DFT results

C54 titanium disilicide, (010)-oriented surface, slab thickness = 8.3 Å by revPBE (remark: doubtful: it includes the strain energy of another functional's geometry) => surface energy σ 1.7 J m-2
Ni3Al4 (C2/m, No. 12), (001)-oriented surface, slab thickness = 13.7 Å by DFT-PBE => surface energy σ 1.4 J m-2
hexagonal close-packed zinc, (0001)-oriented surface, slab thickness = 10.2 Å by PBE+D4 (remark: doubtful: it includes the strain energy of another functional's geometry) => surface energy σ 0.6 J m-2; vs measured: surface energy = 0.575 J/m² (hcp, single crystal, (0001) face, cleavage)
TiCu (P4/mmm, No. 123), (110)-oriented surface, slab thickness = 5.6 Å by DFT-PBEsol (remark: doubtful: it includes the strain energy of another functional's geometry) => surface energy σ 1.9 J m-2